formula	symmetry	system	method	remark	result	experiment
Sc<sub>2</sub>CuGa<sub>8</sub>	P4/mmm	-	PET-OMat-S (machine-learned potential)	-	C<sub>44</sub> 34.09 GPa; Poisson's ratio (Voigt–Reuss–Hill average) 0.313; aggregate compressional wave velocity V<sub>P</sub> 4.271 km/s; polycrystalline transverse sound velocity 2.230 km/s; Debye temperature from elastic constants 286.8 K	-
GaAl<sub>2</sub>N<sub>3</sub>	P3m1	+1.5% (10-10) biaxial strain, out-of-plane dimension fixed	DFT-PBE	-	ΔE vs. the undeformed cell 6.953 meV per atom; average in-plane stress (tensile positive) 6.500 GPa	-
ZrNi<sub>6</sub>Si<sub>6</sub>	P6/mmm	+0.75% strain applied along the [0001] axis	PET-OMat-S (machine-learned potential)	-	volume 12.4 A^3/atom	-
Ti<sub>3</sub>SiC<sub>4</sub>	P-43m	-	DFT-PBE	doubtful: it includes the strain energy of another functional's geometry	E<sub>form</sub> -0.09 eV atom⁻¹	-
Ti2CoNi3Si6	Amm2	+2% uniaxial strain along [001]	DFT-PBEsol	-	DOS within ~0.4 eV of E<sub>F</sub> 0.329 states/eV per atom; ΔE vs. the undeformed cell 1.800 meV per atom; σ<sub>uniaxial</sub> (tensile > 0) 2.495 GPa	-
NiIn<sub>2</sub>SnO<sub>6</sub>	P-6m2	+3.6% equibiaxial strain in (0001)	DFT-PBEsol	-	unit cell dimension a 3.630 angstrom; c-axis lattice parameter 11.23 angstrom; crystal density 6.519 g/cc; average nearest-neighbor distance 2.011 angstrom; minimum first-shell distance around In 2.188 angstrom; maximum first-shell bond length around indium 2.455 angstrom	-
europium telluride	Fm-3m	-	PBEsol+U	-	highest spin moment of any atom 6.858 Bohr magnetons	ordered moment 6.94 μB (NaCl type, for Eu, extrapolated to 0 K)
AlSn	P-6m2	-4.5% strain applied along the [0001] axis	DFT-PBE	without LO-TO splitting	top zone-centre optical mode 230 cm^-1	-